Computed values

r2SCAN meta-GGA gives Sb substituting for Si at the Σ3 (112)[1-10] symmetric tilt grain boundary in fluorite CoSi2 (substituting on the most compressed Si site, one solute atom per 1.04 nm²) (remark: not checked against measurements) a segregation energy from a substitutional site in bulk CoSi2 (negative if bound) of -0.16 eV.